Simulation summary

At the DFT-r2SCAN level, a (11-20)-oriented surface of HfNiGa intermetallic (space group P-62m, No. 189) (a half-occupied layer of Ga termination above 2 Hf) shows a workfunction of 3.4 eV.